DFT-LDA gives a parallel bilayer of Sb2Te3 sliding from AbCaB CaBcA to AbCaB AbCaB stacking (sites lettered from the bottom, anions in capitals) (remark: not checked against measurements; the LDA lacks long-range dispersion) an interlayer binding energy (in AbCaB CaBcA stacking) of 20.83 meV/Å².

optB86b-vdW gives a 5-layer WS₂ stack with stacking sequence AbA CaC BcB CaC AcA from bottom to top (sites lettered from the bottom, anions in capitals) (remark: not checked against measurements; this method probably binds layers somewhat too strongly) an interlayer binding energy per unit area per interface of 25.18 meV Å⁻².

r2SCAN+rVV10 gives a 4-layer stack of GaS in AbbA BaaB AccA CaaC stacking (sites lettered from the bottom, anions in capitals) (remark: not checked against measurements) an interlayer binding energy per unit area per interface of 15.60 meV Å⁻², a change in electrostatic potential from the bottom vacuum to the top vacuum of -10.2 mV and an out-of-plane 2D polarization (positive upward) of -0.090 pC/m.

DFT-LDA gives a bilayer of SnSSe (S-Sn-Se from the bottom) on GaSe sliding from AbbA BcA to AbbA CaB stacking (sites lettered from the bottom, anions in capitals, strained to a common lattice) (remark: not checked against measurements; the LDA lacks long-range dispersion) an interlayer binding energy (in AbbA BcA stacking) of 10.52 meV/Å².